## a free-standing (110) film of 8 cation layers cut from polar orthorhombic (Pca21) ZrO2, polar axis c, with 3 × (O replaced by 2 F) on each face per 37 Å² cell
r2SCAN+rVV10 results
remark: not checked against measurements; it may have no barrier to the lower form; only metastable
mean F–cation bond length, F with CN = 2 (cations), inside the film: 2.18 Å
average Bader charge of F coordinated by 2 cations in the film interior: -0.81 e